| compound | space group | system | functional | remark | result | measured |
|---|---|---|---|---|---|---|
| Ga2AlB3N2Sb4 | Cm | - | GGA-PBEsol | - | density of states within about 0.4 eV of the Fermi level 0.197 states/eV per atom; shear modulus (Hill average) 40.36 GPa; Young's modulus (Hill average) 104.0 GPa; Poisson's ratio (Hill average) 0.288; longitudinal speed of sound in a polycrystal 4.910 km/s; transverse speed of sound in a polycrystal 2.677 km/s | - |
| Cd5Sn3Se8 | R-3m, No. 166 | - | GGA-PBEsol | - | density of states within about 0.4 eV of the Fermi level 0.152 states/eV per atom | - |
| La3Y3InGa2Ge3 | C2, No. 5 | -3% biaxial strain in the (001) plane | GGA-PBEsol | - | density of states within about 0.4 eV of the Fermi level 0.711 states/eV per atom; energy relative to the unstrained cell 23.02 meV/atom; mean in-plane stress, positive in tension -5.139 GPa | - |
| VSn | Cmmm, No. 65 | - | GAM | - | density of states within about 0.4 eV of the Fermi level 0.833 states/eV per atom | - |
| Ti2RuSi2 | C2/m, No. 12 | - | LDA | - | density of states within about 0.4 eV of the Fermi level 0.734 states/eV per atom | - |
| GdPb3 | R-3m, No. 166 | - | PBEsol+U | - | density of states within about 0.4 eV of the Fermi level 0.593 states/eV per atom; spin polarisation near the Fermi level 6.54 %; largest spin moment on one atom 6.953 μB | - |
| WNbSi4 | P4/nmm, No. 129 | - | r2SCAN-L | - | density of states within about 0.4 eV of the Fermi level 0.235 states/eV per atom | - |
| MgTi2O4 | Cmcm, No. 63 | - | HISS | doubtful: it relaxed to a cell whose proportions differ from the given one's by over 8% | density of states within about 0.4 eV of the Fermi level 0.129 states/eV per atom | - |
| β-AgMgSb | P4/nmm | - | MS-B86bl | - | density of states within about 0.4 eV of the Fermi level 0.352 states/eV per atom | - |
| Ta2NbVS8 | Pmm2, No. 25 | - | r2SCAN+rVV10 | - | density of states within about 0.4 eV of the Fermi level 0.300 states/eV per atom; spin polarisation near the Fermi level -33.19 %; largest spin moment on one atom 1.345 μB | - |
| Ca4La2AlInO2 | I4/mmm, No. 139 | - | AM05 | - | density of states within about 0.4 eV of the Fermi level 0.355 states/eV per atom | - |
| L10 CoFe | P4/mmm, No. 123 | - | GGA-PBEsol | - | density of states within about 0.4 eV of the Fermi level 1.496 states/eV per atom; highest zone-centre vibration of the computed cell 265.2 cm⁻¹; largest spin moment on one atom 2.026 μB | CoFe (Pm-3m): ordered moment = 2.9 μB (for Fe, ordered alloy, neutron diffraction and magnetometer) |
| MgAl | Cmmm, No. 65 | on the lattice of MgZn | HSE12 | doubtful: the k-mesh, or the interpolation on it, may be too coarse | density of states within about 0.4 eV of the Fermi level 0.297 states/eV per atom | - |
| Zr6Al3CN2 | C2/m, No. 12 | - | r²SCAN | - | density of states within about 0.4 eV of the Fermi level 0.340 states/eV per atom | - |
| ordered Si0.5Ge0.5 | Iba2, No. 45 | - | HISS | - | density of states within about 0.4 eV of the Fermi level 0.030 states/eV per atom; highest zone-centre vibration of the computed cell 448.5 cm⁻¹; energy of mixing from Si and Ge in the Ia-3 structure 15.51 meV/atom | - |
| Pd4Ag3Au | R-3m, No. 166 | - | r²SCAN | - | density of states within about 0.4 eV of the Fermi level 0.513 states/eV per atom; highest zone-centre vibration of the computed cell 201.1 cm⁻¹; energy of mixing from PdAg and PdAu in the R-3m structure -14.64 meV/atom | - |
| ZrNi6Si4 | P-6m2, No. 187 | - | vdW-DF3-opt2 | - | density of states within about 0.4 eV of the Fermi level 0.502 states/eV per atom | - |
| Ti4Co2Al3Ga3 | I4/mmm, No. 139 | - | HSE | - | density of states within about 0.4 eV of the Fermi level 0.474 states/eV per atom; spin polarisation near the Fermi level -16.71 %; largest spin moment on one atom 1.325 μB | - |
| Mg2LaHg2 | Fmmm | - | optB86b-vdW | - | density of states within about 0.4 eV of the Fermi level 0.712 states/eV per atom | - |
| LaAgPt2Al2 | Cccm, No. 66 | - | GGA-PBEsol | doubtful | density of states within about 0.4 eV of the Fermi level 0.546 states/eV per atom | - |
| LaSi3Ge2 | Imm2, No. 44 | - | SOGGA11 | - | density of states within about 0.4 eV of the Fermi level 0.434 states/eV per atom | - |
| MgMnPt2 | Pmmm, No. 47 | at 4.5 GPa | LDA (VWN) | - | density of states within about 0.4 eV of the Fermi level 0.400 states/eV per atom; largest spin moment on one atom 3.744 μB | - |
| Ca5MgLa4 | P2/m | - | GGA-PBEsol | - | density of states within about 0.4 eV of the Fermi level 1.321 states/eV per atom; highest zone-centre vibration of the computed cell 190.1 cm⁻¹ | - |
| Ga3AlNSbAs2 | Pm, No. 6 | - | HISS | - | density of states within about 0.4 eV of the Fermi level 0.040 states/eV per atom; energy of mixing from Ga3AlNAs3 and Ga3AlNSb3 in the Pm structure 27.03 meV/atom | - |
| W2Ta2S7Se | P3m1, No. 156 | - | LDA | - | density of states within about 0.4 eV of the Fermi level 0.345 states/eV per atom | - |
| Sc6Sb2PS3 | C2/m, No. 12 | - | OFR2 | - | density of states within about 0.4 eV of the Fermi level 0.418 states/eV per atom | - |
| Y3GaN | Pm-3m, No. 221 | - | vdW-DF3-opt2 | - | density of states within about 0.4 eV of the Fermi level 0.377 states/eV per atom | - |
| CoSi2 | I4/mcm, No. 140 | on the lattice of CoGe2 | LDA | - | density of states within about 0.4 eV of the Fermi level 0.412 states/eV per atom | - |
| TiTe3 | P2_1/m, No. 11 | - | LDA (VWN) | - | density of states within about 0.4 eV of the Fermi level 0.405 states/eV per atom | - |
| Ta2MoCu6Al3 | Cmmm, No. 65 | - | vdW-DF3-opt1 | - | density of states within about 0.4 eV of the Fermi level 0.414 states/eV per atom | - |
| Nb4Ni4Si3Ge | I4mm, No. 107 | - | r²SCAN | - | density of states within about 0.4 eV of the Fermi level 0.674 states/eV per atom; highest zone-centre vibration of the computed cell 403.9 cm⁻¹; energy of mixing from NbNiSi and NbNiGe in the P4/nmm structure 1.477 meV/atom | - |
| VWMo2Si8 | P4/mmm, No. 123 | - | GGA-PBEsol | - | density of states within about 0.4 eV of the Fermi level 0.236 states/eV per atom; shear modulus (Hill average) 180.2 GPa; Young's modulus (Hill average) 421.9 GPa; elastic constant C11 373.1 GPa; elastic constant C12 145.5 GPa; elastic constant C13 96.32 GPa | - |